Calculated properties

Crystal	Space group	System	Theory	Remark	Result
Ge(100)-(2×1) with every dimer capped by one SH and one H, the SH groups aligned on one side of the row	-	surface S atom (bonded to Ge, and to Al of the adsorbate; 0.1 Å below the adsorbate-free surface's top heavy atom) beside the adsorbed product of the step S-H* + AlMe3 → S-AlMe2* + CH4, 0.78 nm⁻² coverage	r²SCAN+rVV10	the product may have lower forms	bond distance R(S–Ge) 2.21 Å; S–Al bond length to the adsorbate 2.28 Å
short-circuited Mo(110)/wurtzite Al0.67Sc0.33N(0001)/Mo(110) capacitor	-	8 cation planes thick, ordered alloy with zigzag chains of the rarer cation, bcc Mo strained to fit the film, abrupt single-domain model, with Hf in place of all the outermost cations at its top interface, polarized toward the top interface	PBEsol on r²SCAN+rVV10 geometries	not checked against measurements	top-contact Schottky barrier for electrons minus that of the stoichiometric contact -0.41 eV
amorphous InGaZnO_x (In/Ga/Zn molar ratio 4/1/1)	-	O atom (bonded to 4 In; 3.41 Å from the defect) at an O vacancy (charge 0; the missing O was bonded to 4 In; nearest metals In at 1.6 Å, In at 1.9 Å, In at 2.0 Å, In at 2.7 Å and In at 3.6 Å)	r2SCAN	such values missed their lab check; a learned potential made the glass	¹⁷O NMR quadrupolar coupling parameter C_Q 3.56 MHz; ηQ 0.51
B3 aluminium arsenide	-	Al_As center, spin magnetic moments of 1 and 0 μB in charge states -1 and -2, respectively	r2SCAN	this method missed its lab check	E(-1/-2) - E_VBM 1.44 eV; E_CBM - E(-1/-2) 0.37 eV
2H-MoS2	P63/mmc	Cl on S's site next to O on S's site, 2H polytype, at the measured lattice, charge 0, Cs symmetry	HSE06	-	mean O–Mo distance (defect O to 3 Mo neighbours) 2.040 Å
Nb4N3	I4/mmm	F trapped at a vacancy of Nb, the lowest of the inequivalent Nb sites, F next to 5 Nb and 12 N	r2SCAN	-	smallest ħω of the three localized F modes in a rigid host lattice 27 meV; second-lowest of the three local vibrational mode energies of F (host atoms fixed) 28 meV; highest F vibrational frequency ħω in the rigid-lattice approximation 28 meV
Zn-doped 4H-SiC (P6₃mc, 1.3×10²¹ cm⁻³, 2.78% of C sites substituted)	-	dopants: neutral and periodic, site: hexagonal, neighbors: 4 Si, lattice: undoped r2SCAN, site symmetry: 3m, SOC: off	HSE06 on r²SCAN geometries	not checked against measurements; another form is close in energy, and other methods may prefer it	calculated mean energy of the second-lowest minority-spin in-gap impurity band relative to the VBM 2.43 eV; calculated energy of the bottom of the second-lowest minority-spin in-gap impurity band above the valence-band maximum 2.14 eV; calculated E_top − E_VBM of the second-lowest minority-spin impurity band in the gap 3.29 eV; occupation of the second minority-spin in-gap impurity band counted up from the lowest 0.0 %; percentage of the second-lowest minority-spin in-gap impurity band on Zn 29 %; contribution of the neighbors of Zn to the second-lowest minority-spin impurity band in the gap 34 %
amorphous Al2O3 on amorphous InGa3Zn2O8	-	added O atom (bonded to 1 Al at 1.77 Å and 2 Ga at 1.97 to 2.01 Å; 0.8 Å into the amorphous InGa3Zn2O8 from the interface) at interstitial O (charge -2; 0.8 Å into the amorphous InGa3Zn2O8 from the interface) in a stack	HSE06	one small model of the interface; includes a wider rearrangement of the stack; atoms move off their sites	O IAO charge (ground state) -0.84 e
interstitial H in amorphous In-W oxide (In:W = 5:1)	-	165-atom sample no. 2	r²SCAN + transition-state theory	a learned potential made the glass; the activation energy is too high, to judge by measurements on In-Ga-Zn oxides	activation energy of diffusion for the defect in the +1 charge state, 100–400 °C 1.64 eV; log10 D0 (cm²/s), q = +1, 100–400 °C -1.5
monoclinic hafnium dioxide	P2_1/c	nearest-neighbor Lu_Hf–Nb_Hf pair, charge +1, spin 1/2, about C1 symmetry, nucleus: Hf with 7 O at 2.06 to 2.18 Å, 2.16 Å from the atom with the most spin	HSE06	-	spin density integrated over the atom's Voronoi cell -0.013 electrons; net p-electron spin within the atom's projector augmented-wave sphere -0.001 electrons; d-projected spin magnetization within the atom's PAW sphere -0.013 electrons
2H-aluminium nitride	-	nearest-neighbor Ga_Al–Ti_Al pair, charge 0, spin 1/2, about C1 symmetry, nucleus: Ti with 4 N at 1.96 to 2.05 Å, part of the defect and with the most spin	HSE06	transition-metal guests' couplings missed their lab check; the orbital term is left out, and may be large	A_dip(⁴⁷Ti) (A∥ = A_iso + 2A_dip) 14.8 MHz
Ir adatom on fcc Ir(210)	-	ideal bulk termination	PBEsol	the same calculation in r2SCAN missed its lab check; this ideal face wouldn't be stable in equilibrium	activation energy for migration along [001] 1.64 eV; energy barrier to migration at right angles to [001] 1.93 eV
amorphous gallium-zinc oxide (5:1 Ga:Zn)	-	O atom (of a hydroxyl; neighbours Ga at 2.06 Å (which has 6 O), Zn at 2.07 Å (4 O), Ga at 2.25 Å (5 O); H at 0.971 Å; 0.97 Å from the defect) at interstitial H (charge +1; as a hydroxyl; nearest metals Ga at 2.3 Å, Zn at 2.3 Å, Ga at 2.6 Å, Ga at 2.7 Å and Ga at 2.8 Å)	LAK on r²SCAN geometries	such values missed their lab check; a learned potential made the glass; includes a lasting rearrangement of the glass	¹⁷O NMR quadrupolar coupling parameter C_Q -6.74 MHz; ηQ 0.44
sinoite (disilicon dinitride oxide)	-	nearest-neighbor F_O–O_N pair, charge +1, spin 1/2, about C1 symmetry, nucleus: Si with 2 N at 1.71 Å and 1 O at 1.86 Å, with the most spin	HSE06	this charge is never the stable one; the isotropic part lacks core polarization	eigenvalue of A(²⁹Si) closest to zero -1322 MHz; intermediate-magnitude principal value of the ²⁹Si hyperfine tensor -1327 MHz; largest-magnitude principal component of A(²⁹Si) -1499 MHz
zinc blende Al0.75Sc0.25N with P on 2.08% of the anion sites	-	stress-free, one quasi-random Al36Sc12PN47 cell	PBEsol	not checked against measurements	energy referenced to the wurtzite polymorph 93.8 meV per formula unit
4H-carborundum	-	Mo_Si center, 4H polytype, charge +1, spin 1/2, on the quasi-cubic site of Si, about Cs symmetry, nucleus: Si with 4 C at 1.88 to 1.90 Å, 3.18 Å from the atom with the most spin, mean of 6 alike	PBEsol on HSE06 geometries	a mean over unlike nuclei or directions; the isotropic part lacks core polarization	isotropic hyperfine constant a(²⁹Si) -42.6 MHz; axial spin-dipolar term b of the ²⁹Si A-tensor (A∥ = a_iso + 2b) -2.79 MHz
alpha-quartz germanium oxide	P3_121	Mg_Ge center, spin magnetic moments of 1 and 0 μB in charge states +1 and 0, respectively	HISS	it has rearranged away from the named sites; the same atoms are lower as another defect; such barriers missed their lab check, and real ones can be far lower	classical thermal barrier for electron capture from the 1D configuration-coordinate model, starting charge state +1 1.56 eV; Eb (Marcus), electron capture, q = +1 1.59 eV; Marcus barrier for hole capture in charge state 0 0.11 eV
adsorbate-free hexagonal-phase La2O3(0001)	-	ordered monolayer of the sulfonic acid C18H38O3S (R-SO3H → RSO3* + H*, R = octadecyl, H* on a surface anion)	BEEF-vdW on rev-vdW-DF2 geometries	not checked against measurements; a small difference, which magnifies errors; at one density or more, includes a rearrangement of the surface	differential reaction energy per molecule from 2.99 to 3.74 molecules/nm² (negative = favorable) -3.7 eV; differential reaction energy per molecule from 3.74 to 4.99 molecules/nm² (negative = favorable) 3.6 eV
monolayer GaInTe3 in the α-In2Se3 structure with atomic sequence Te–Ga–Te–In–Te from bottom to top	-	vs. polar structure (tetrahedral metal below), AbCaB phase with octahedral metals and centred middle anion, lattice fixed to that of the polar structure	LDA	not checked against measurements; the gap closes away from the polar form, so it's sensitive to the k-mesh	E − E_polar 325.17 meV per 5-atom cell
amorphous InGaZnO_x (In/Ga/Zn molar ratio 5/1/6)	-	In atom (bonded to 5 O; 3.99 Å from the defect) at an O vacancy holding two H (charge 0; as two H on metals; the missing O was bonded to 4 Zn; nearest metals Zn at 1.9 Å, Zn at 1.9 Å, Zn at 1.9 Å, Zn at 2.2 Å and Ga at 3.5 Å)	HSE06 on r²SCAN geometries	such values missed their lab check, which had only other elements; a learned potential made the glass	nuclear quadrupole interaction constant C_Q(¹¹⁵In) 219 MHz
Ga7AlAs8	F-43m	interstitial Cu, an ordered alloy	HSE06 + a hydrogenic model with r²SCAN's band mass	a lower state may be missing; spin-orbit coupling matters here, and is left out; less sure for a partly filled d or f shell; this method missed its lab check	E(+1/0) - E_VBM 1.48 eV; donor ionization energy (+1/0) 0.00 eV
V_O with added H near the a-La2O3/a-SiO2 interface	-	in the amorphous La2O3, 0.5 Å away from interface 1	r2SCAN	one site in one model; a metastable level in HSE06; the glass itself may hold the carrier; includes a wider rearrangement of the stack; the same calculation in HSE06 missed its lab check	+1/0 CTL referenced to the VBM of amorphous La2O3 3.52 eV
quartz (silicon dioxide)	P3_221	nearest-neighbor Al_Si–Hf_Si pair, charge 0, spin 1/2, about C1 symmetry, nucleus: Si with 4 O at 1.60 to 1.62 Å, 3.48 Å from the atom with the most spin	r²SCAN on HSE06 geometries	HSE06, which gave the structure, may spread the hole too far; the isotropic part lacks core polarization	isotropic hyperfine constant a(²⁹Si) 16.1 MHz; axial spin-dipolar term b of the ²⁹Si A-tensor (A∥ = a_iso + 2b) -0.75 MHz
the reaction Co(acac)2(g) + 3 HCHO(g) → Co(s) + 3 C2H2(g) + 7 CO(g) + 7 H2(g)	-	acac: acetylacetonate	ωB97M-V with measured sublimation enthalpies	this method missed its lab check	change in enthalpy on reaction, ΔH, at 298 K 10.91 eV
amorphous InGaZnO_x (In/Ga/Zn molar ratio 2/1/2)	-	Ga atom (bonded to 4 O; 3.85 Å from the defect) at an O vacancy (charge +2; the missing O was bonded to 2 In, 1 Ga and 1 Zn; nearest metals Zn at 2.0 Å, Ga at 2.5 Å, In at 2.6 Å, In at 2.7 Å and Ga at 2.8 Å)	HSE06 on r²SCAN geometries	such values missed their lab check; a learned potential made the glass	⁷¹Ga quadrupole coupling C_Q (eQV_zz/h) 19.5 MHz
clean rutile TiO2(110) surface	-	reaction Ti(OiPr)2* + iPrOH(g) → Ti(OiPr)3* + H* (on O) at a top Ti atom (originally bonded to 5 O), surface area of 1.15 nm² per cell	ωB97M-V//r²SCAN+rVV10	not checked against measurements; a state may be metastable; sensitive to the slab's thickness	reaction energy of ligand uptake -1.41 eV
amorphous gallium-zinc oxide (1:2 Ga:Zn)	-	Zn atom (neighbours O at 1.79, 1.84 and 1.98 Å; nearest metal Zn at 2.79 Å; 2.36 Å from the defect) at an O vacancy (charge +2; the missing O was bonded to 4 Zn; nearest metals Zn at 2.4 Å, Zn at 2.5 Å, Zn at 2.7 Å, Zn at 2.8 Å and Zn at 3.2 Å)	LAK ΔSCF on r²SCAN geometries	not checked against measurements; a learned potential made the glass; without the cell's charged background, about 0.2 eV higher per unit of positive charge	core-electron binding energy shift ΔCEBE of Zn 2p from the Zn mean in the defect-free film 0.88 eV
cubic cobalt monoaluminide	Pm-3m	relaxed (110)[001] shear, constant hydrostatic P = 8 GPa, stress and strain measured from the pressurized state	r2SCAN	run without spin, though a magnetic state lies lower at the highest stress	strain along the plane normal under 1.4% shear 0.0 %; strain along the plane normal under 3.5% shear 0.2 %; strain along the plane normal under 7% shear 0.6 %; strain along the plane normal under 10.5% shear 1.4 %; strain along the plane normal under 14% shear 2.3 %; strain along the plane normal under 17.5% shear 3.5 %
first transition state in the aqueous cleavage of the Si-N bond of SiF2-NH in the ring SiF2NH(SiH2NH)3 (a cluster model of silicon nitride) by HF2⁻	-	3 further explicit waters, etchant at 1 mol/L, associative path; at this point: Si-F forms	B3LYP-D4/C-PCM	-	Si-N bond distance (bond to the leaving group) 1.701 Å; magnitude of the imaginary vibrational frequency 125 cm⁻¹; length of the forming Si–F bond 2.350 Å; ∠(incoming group···central atom–leaving group) 82 degrees
gaseous ZrCl3(NEtMe)	-	name: trichloro(ethylmethylamido)zirconium	binary-encounter-Bethe (BEB) theory on G0W0 levels//ωB97X-D3(BJ)	not checked against measurements	maximum of the total ionization cross section σ_ion(E) for electron collisions 25.5 Å²; energy of the electron-impact ionisation cross-section maximum 72 eV
monoclinic gallia	-	nearest-neighbor Mg_Ga–Mg_Ga pair, charge 0, spin 1, on the Ga site with 4 O at a mean 1.84 Å and the Ga site with 6 O at a mean 2.00 Å, about C1 symmetry	DD-PBE0 on HSE06 geometries	-	net unpaired spin on all gallium atoms combined -0.04 electrons; net unpaired spin on all magnesium atoms combined -0.01 electrons; net unpaired spin on all oxygen atoms combined 2.05 electrons
cubic gallium(III) phosphide	-	Sb_Ga center, charge -1, spin 1/2, about C3v symmetry, nucleus: P with 4 Ga at 2.34 to 2.36 Å, 5.51 Å from the atom with the most spin, mean of 3 alike	HSE06	-	spin density integrated over the atom's Voronoi cell 0.010 electrons; PAW-sphere s spin population of the atom 0.002 electrons; net p-electron spin within the atom's projector augmented-wave sphere 0.004 electrons